| Crystal | System | Theory | Volume per cation [Å3] | Ratio of lattice constants c/a | Mean internal coordinate u | in-plane film stress, averaged over the two in-plane directions (tensile > 0) [GPa] |
|---|---|---|---|---|---|---|
| wurtzite AlN with O on 6.25% of the anion sites and compensating vacancies on 2.08% of the cation sites | (0001) film at 0% biaxial strain, Al47N45O3 cell | r2SCAN+rVV10 | 20.70 | 1.599 | 0.3824 | 0.0 |